First-principles data

polar Pca2₁ orthorhombic Hf$_{0.5}$Zr$_{0.5}$O$_2$, (011) film, biaxial strain ε = -1%, one quasi-random cation arrangement in a Hf$_{16}$Zr$_{16}$O$_{64}$ cell
functional: r²SCAN+rVV10
mean polar displacement of the anions from their fluorite sites: 0.292 Å